DFT results

crystal & symmetry & method & volume [Å3/atom] \\
\hline
orthorhombic Au-Ag-In compound Au$_{6}$Ag$_{5}$In & Immm & PET-MAD-S 1.6 (machine-learned potential) & 17.9 \\